DFT results

We ran LDA on ordered Hf0.5Zr0.25Ti0.25S2 (space group P2/m) (shear strain of +1.12% between the [010] and [001] directions) and found that its energy relative to the unstrained structure is 0.135 meV/atom and its shear stress σs is 0.198 GPa.